Calculated properties

orthorhombic Ag6 Cu4 Sc1 Zr1 (space group Pmm2, no. 25), (1,1) superlattice by DFT-r2SCAN => average distance d_avg from Zr to the 16 nearest atoms 3.057 Å